Simulation summary

## InGaZnO₄ quenched into the amorphous state at 270 K ps⁻¹, O atom (bonded to 1 In, 1 Ga and 1 Zn; 3.85 Å from the defect) at an O vacancy holding one H (charge -1; as H on metal; the missing O was bonded to 1 In and 2 Ga; nearest metals Ga at 1.7 Å, Ga at 1.8 Å, In at 2.5 Å, Ga at 3.4 Å and Zn at 3.4 Å)
LAK on r²SCAN geometries results
remark: such values missed their lab check; a learned potential made the glass; metals trap two of the electrons, and in HSE06 such forms are almost never as stable as charge +1; includes a lasting rearrangement of the glass
¹⁷O QCC (C_Q): 4.85 MHz